According to N12, Ge3STe2 (Cm, #8) has an electron effective mass of 0.20 m_e.

According to HSE, 6H-SiC (P63mc) (+1.5% shear strain between [1-100] and [11-20]) has an electron effective mass of 0.51 m_e. As measured, unstrained SiC (6H, P63mc) has an electron mass of 0.61 m_e.

According to revTPSS, AgBa2SbO6 (I4/m, #87) has an electron effective mass of 2.29 m_e.

According to HSE06+D3, Sn2MgO3 (C2/m, #12) ((001) in-plane biaxial strain of -3%) has an electron effective mass of 0.61 m_e.

According to r²SCAN, tetragonal calcium titanate (I4/mcm, #140) (+2.4% strain along [100], no Poisson relaxation) (remark: doubtful) has an electron effective mass of 0.90 m_e.

According to GGA-PBEsol, BaAs2O6 (C2/c, #15) has an electron effective mass of 0.47 m_e.

At the HLE17 level, NiAs-type MgTe (P63/mmc) (-0.5% uniaxial strain along [1-100]) shows an electron effective mass of 0.31 m_e.

According to mTASK, monoclinic benzene (C6H6) (P21/c) (remark: doubtful) has an electron effective mass of 2.26 m_e.

At the r²SCAN level, HgCa2O3 (P-3m1, #164) shows an electron effective mass of 0.40 m_e.

At the HSE06+D3 level, CdSbO2F (P21/m, #11) ([010] axis strained uniaxially by +2%) shows an electron effective mass of 1.96 m_e.

According to TASK, YClAt2 (R3m, #160) (lattice parameters set to LaClAt2 values) has an electron effective mass of 1.38 m_e.

At the r2SCAN+D3(BJ) level, Cl (Cmce) (+2.25% uniaxial strain along [100], other dimensions held) shows an electron effective mass of 2.92 m_e.

At the GLLB-SC level, GaSc2F9 (P-3m1, #164) ([0001] axis strained uniaxially by -1.2%) shows an electron effective mass of 1.04 m_e.

At the HSE level, Sr2AuSbO6 (C2/m) shows an electron effective mass of 2.53 m_e.

At the DFT-LDA level, C6H6N2O2Te (P-1, #2) (under 2 GPa) (remark: doubtful) shows an electron effective mass of 2.20 m_e.

At the AK13 level, HgZnMg2Te4 (Aem2, #39) shows an electron effective mass of 0.34 m_e.

At the HSE level, AlCd2NS2 (Cmc21, #36) (lattice parameters set to Zn2AlNS2 values) shows an electron effective mass of 0.25 m_e.

According to GGA-PBEsol, GeCO4 (I-4, #82) has an electron effective mass of 0.62 m_e.

According to rev-vdW-DF2, IrSeF (P3m1, #156) (remark: doubtful) has an electron effective mass of 0.88 m_e.

According to HSE, MgAl2O4 spinel (Fd-3m) (-1.5% biaxial strain in the (110) plane) has an electron effective mass of 0.39 m_e.

At the r²SCAN level, Bi2Si3O9 (P63/m) (at 8 GPa) shows an electron effective mass of 1.08 m_e.

At the MS1 level, Al4Ga2Sb5P (P3m1, #156) shows an electron effective mass of 0.15 m_e.

At the r²SCAN level, Mg2Pb3Se2Te3 (Immm, #71) shows an electron effective mass of 0.29 m_e.

At the HLE16 level, Bi2Sb2Se3Te3 (P2/m, #10) shows an electron effective mass of 0.20 m_e.

At the HSE06+D3 level, C6Cl2N4S2 (P21/c) (at 2 GPa) shows an electron effective mass of 1.55 m_e.

According to r2SCAN+D3(BJ), C5H8Se3 (C2/c, #15) has an electron effective mass of 2.57 m_e.

At the r2SCAN+rVV10 level, ZrLa2MgO6 (R-3, #148) shows an electron effective mass of 1.99 m_e.

At the GFN1-xTB (tight binding) level, ZrSi5C6 (P-4m2, #115) (remark: doubtful) shows an electron effective mass of 1.09 m_e.

According to GGA-PBEsol, zinc tungstate (I41/a, #88) has an electron effective mass of 1.01 m_e.

According to r2SCAN+rVV10, MnLiK2H6 (P-3m1, #164) has an electron effective mass of 1.41 m_e.

At the r2SCAN+D3(BJ) level, C6H5ClN2 (P-1, #2) (remark: doubtful) shows an electron effective mass of 8.33 m_e.

At the LMBJ level, Zn2CdSeTe2 (P3m1, #156) shows an electron effective mass of 0.19 m_e.